tetragonal Ta2WRh9 (P4/mmm, #123) | r2SCAN | bandgap calculated with spin–orbit coupling (SOC): 0.00 eV
V3AlC (Pnma) | r2SCAN | plasma frequency: 2.09 eV | r.m.s. Fermi speed: 1.66 ×10⁵ m/s | resistivity–mean free path product (ρλ): 21.1 ×10⁻¹⁶ Ω m² | lowest plasma frequency ωp: 1.42 eV | largest principal plasma frequency: 2.65 eV | ρ × λ (best axis): 14.6 ×10⁻¹⁶ Ω m²
hexagonal Rh5B4 (P6_3/mmc, #194) | r2SCAN | K0: 269 GPa
rhombohedral Cs4K3NaF8 (R-3m, #166) | r2SCAN | Bader volume averaged over Cs sites: 33.3 Å3 | Bader volume averaged over K sites: 19.8 Å3 | Bader volume averaged over Na sites: 10.2 Å3 | Bader volume averaged over F sites: 18.4 Å3
C3H7NO5 (P21/c) | r²SCAN+rVV10 | formation energy relative to the convex hull: 92 meV/atom | cohesive energy Ec: 4.50 eV atom⁻¹ | density: 1.75 g/cc
monoclinic SbSe6IF6 (P2/c, #13) | r²SCAN + spin-orbit coupling | r2SCAN+SOC band gap: 1.70 eV
Ti2MnFePt2Ga2 (P-4m2) | r2SCAN | plasma frequency: 2.45 eV | r.m.s. Fermi speed: 2.32 ×10⁵ m/s | resistivity–mean free path product (ρλ): 20.9 ×10⁻¹⁶ Ω m² | lowest plasma frequency ωp: 2.39 eV | largest principal plasma frequency: 2.48 eV | ρ × λ (best axis): 19.8 ×10⁻¹⁶ Ω m²
tetragonal Pt8Ga2As (P4/mmm, #123) | r2SCAN | C11: 301 GPa | C12: 197 GPa | C13: 182 GPa | C33: 298 GPa | C44: 86.8 GPa | C66: 100 GPa
trigonal Ba3Bi2CdO9 (P-3m1, #164) | r2SCAN | solar absorptance at zero transmittance: 84 % | luminous transmittance of a 10 nm thick film: 80 % | hyperbolic bandwidth: 0.00 eV | interband ε2 averaged over 800–2500 nm: 1.6
tetragonal LaNi4Zn2 (I4/mmm, #139) | r2SCAN | bare conduction-electron plasma energy Ep: 3.79 eV | lowest unscreened intraband plasma energy over electric-field directions: 2.86 eV | lowest plasmon frequency: 13.32 eV | plasmonic figure of merit −ε′/ε″ at 633 nm: 0.36 | solar absorptance at zero transmittance: 36 % | luminous transmittance of a 10 nm thick film: 22 %
monoclinic IrPt3Sn4 (P2/m, #10) | r2SCAN | bare conduction-electron plasma energy Ep: 6.57 eV | lowest unscreened intraband plasma energy over electric-field directions: 5.27 eV | lowest plasmon frequency: 15.09 eV | plasmonic figure of merit −ε′/ε″ at 633 nm: 0.70 | solar absorptance at zero transmittance: 36 % | luminous transmittance of a 10 nm thick film: 37 %
tetragonal AgV2Te4 (I4_1/amd, #141) | r²SCAN+rVV10 | DOS at the Fermi level (SOC included): 0.52 per eV per atom
rhombohedral Fr3Cu3Sb2 (R-3m, #166), Sb-121 Moessbauer spectrometry | r²SCAN+rVV10 | Sb isomer shift relative to InSb: 1.29 mm/s | Sb quadrupole coupling constant: -0.04 mm/s | main component Vzz of the EFG tensor at Sb: 0.08 ×10²¹ V/m² | asymmetry parameter of the electric field gradient at Sb: 0.00
tetragonal TaCo3 (I4/mmm, #139) | r2SCAN | absolute local spin moment on Ta including SOC: 0.24 Bohr magnetons | net μ_spin (SOC): 2.61 μB per formula unit
TiNb3V8 (P3m1) | r2SCAN | main component Vzz of the EFG tensor at Ti: 0.80 ×10²¹ V/m² | asymmetry parameter of the electric field gradient at Ti: 0.00 | magnitude of CQ(Ti): 4.79 MHz | highest Ti NQR frequency: 1.03 MHz
monoclinic Ba2CaTc2N6 (C2/m, #12) | r2SCAN | electron effective mass for density of states calculations: 3.3 m_e | conduction band effective density of states Nc at room temperature: 1.5e+20 cm⁻³ | gap to the next-higher conduction band: 0.61 eV | valence-band hole effective mass: 2.6 m_e | DOS effective mass m*_DOS (holes): 5.9 m_e | NV (300 K): 3.6e+20 cm⁻³
hexagonal Ba3Sr2InAl5 (P-6m2, #187) | r2SCAN | plasma frequency: 1.92 eV | r.m.s. Fermi speed: 2.62 ×10⁵ m/s | resistivity–mean free path product (ρλ): 40.3 ×10⁻¹⁶ Ω m² | lowest plasma frequency ωp: 1.85 eV | largest principal plasma frequency: 1.95 eV | ρ × λ (best axis): 38.0 ×10⁻¹⁶ Ω m²
cubic CrCu7 (Fm-3m, #225) | r2SCAN | mean atomic volume: 12.0 Å3/atom
trigonal Cr6CN2 (P-31m, #162) | r2SCAN | plasma frequency: 2.55 eV | r.m.s. Fermi speed: 2.68 ×10⁵ m/s | resistivity–mean free path product (ρλ): 21.4 ×10⁻¹⁶ Ω m² | lowest plasma frequency ωp: 2.31 eV | largest principal plasma frequency: 2.98 eV | ρ × λ (best axis): 16.0 ×10⁻¹⁶ Ω m²
BaCa6 (C2/m) | r2SCAN | shear modulus μ: 7.5 GPa | tensile modulus: 19.3 GPa | negative ratio of transverse to axial strain: 0.28 | density: 1.95 g/cc | bulk modulus: 14.9 GPa | AU: 5.2
K2CoP4O12 (Cc) | r²SCAN+U | K0: 40 GPa
trigonal Sr2H3Br (P-3m1, #164) | r²SCAN shifted to the HSE06 gap | refractive index extrapolated to infinite wavelength: 1.96 | electronic contribution to the dielectric constant: 3.83 | index of refraction n for 589 nm light: 2.03 | double refraction at long wavelengths: 0.051 | birefringence at 589 nm: 0.072 | Abbe coefficient: 17
tetragonal LaY2SnC (P4/mmm, #123) | r2SCAN | DOS at the Fermi level (SOC included): 0.47 per eV per atom
NaLaCu2F8 (I422) | r²SCAN+U | La 5d electron count per atom (filled states): 0.9 | barycentre of the filled part of the La 5d band referenced to the valence band edge Ev: -2.86 eV | La 4f electron count per atom (filled states): 0.2 | barycentre of the filled part of the La 4f band referenced to the valence band edge Ev: -2.08 eV | Cu 3d electron count per atom (filled states): 9.1 | barycentre of the filled part of the Cu 3d band referenced to the valence band edge Ev: -2.29 eV
monoclinic Cs2Ca2NpO6 (C2/m, #12) | r2SCAN | magnetic moment per atom: 0.09 μ_B/atom
triclinic ReTe2Cl12 (P-1, #2) | r²SCAN+rVV10 | bulk modulus divided by modulus of rigidity: 2.25 | compressional wave velocity: 2.57 km/s | vt: 1.36 km/s | Debye velocity: 1.52 km/s | Debye temperature θD: 151 K | theoretical minimum κL: 0.33 W m-1 K-1
orthorhombic Ag2AuSbS4 (Pmn2_1, #31) | r²SCAN + spin-orbit coupling | energy separation of the spin-split valence bands: 4 meV | spin splitting of the conduction band: 0.00 meV | spin-splitting strength α in the conduction band: 0.28 eV Å
cubic YMgPtZn (F-43m, #216) | r2SCAN | shear modulus μ: 28.4 GPa | tensile modulus: 77.1 GPa | negative ratio of transverse to axial strain: 0.36 | density: 8.13 g/cc | bulk modulus: 91.9 GPa | AU: 0.15
monoclinic GeSbSe (C2/m, #12) | HSE06 | calculated min. direct gap: 1.14 eV | bandgap calculated with spin–orbit coupling (SOC): 0.53 eV | calculated minimum direct band gap with spin-orbit coupling: 1.10 eV
orthorhombic CuAlHfS4 (Imma, #74) | r2SCAN | magnitude of CQ(Al): 4.69 MHz | highest Al NQR frequency: 1.38 MHz | main component Vzz of the EFG tensor at Hf: 5.02 ×10²¹ V/m² | asymmetry parameter of the electric field gradient at Hf: 0.14 | magnitude of CQ(Hf): 409 MHz | highest Hf NQR frequency: 87.5 MHz
hexagonal Y2BiAs (P6_3/mmc, #194) | HSE06 | calculated bandgap energy: 0.00 eV
monoclinic yttrium oxyorthogermanate (P2_1/c, #14) | r2SCAN | C11: 215 GPa | C12: 117 GPa | C13: 44.1 GPa | C22: 269 GPa | C23: 93.4 GPa | C33: 190 GPa